{"compound": "NbAl", "space_group": "P-6m2", "method": "PET-OMAD-S (machine-learned potential)", "volume [Å³/atom]": 16.8}
{"compound": "monoclinic ordered ZnTe0.5Se0.5", "space_group": "Cm, no. 8", "system": "+2.4% isotropic strain within the (001) plane", "method": "PBEsol", "lattice constant a [Å]": 15.36, "lattice constant b [Å]": 4.236, "density [g/cm³]": 4.619, "mean distance to the nearest neighbour [Å]": 2.484, "shortest distance from Se to its first shell of neighbours [Å]": 2.415, "strain normal to the (001) plane [%]": -2.874}
{"compound": "orthorhombic cobalt monoboride", "space_group": "Pnma, no. 62", "system": "+1.6% isotropic strain within the (001) plane", "method": "MACE-MPA-0 (machine-learned potential)", "remark": "without LO-TO splitting", "top optical phonon [cm-1]": 634}
{"compound": "HfTaZnGa", "space_group": "I-4m2", "method": "PET-OMAD-S (machine-learned potential)", "energy of formation [eV/atom]": -0.24}
{"compound": "tetragonal Cu1 Ga2 Hf1", "space_group": "P4/mmm, no. 123", "method": "PET-OMAD-S (machine-learned potential)", "volume [Å³/atom]": 15.4}
{"compound": "InBiO4", "space_group": "Cmmm", "system": "-1.5% biaxial strain in the (001) plane", "method": "r2SCAN", "remark": "without LO-TO splitting", "top optical phonon [cm-1]": 701}
{"compound": "ZrIn2Al", "space_group": "I-4m2", "method": "HSE06", "energy of formation [eV/atom]": -0.33}
{"compound": "orthorhombic ordered VTa0.5Nb0.5C2", "space_group": "Pmmm, no. 47", "method": "HSE06", "energy of formation [eV/atom]": -0.56}